Computed values

formula & symmetry & case & functional & remark & Co–Si nearest-neighbour bond length for charge +1 [angstrom] \\
\hline
GeSi$_3$ & P-4m2 & Co interstitial (Co$_{i}$), chemically ordered alloy & HSE06 hybrid DFT & this charge state isn't settled & 2.43 \\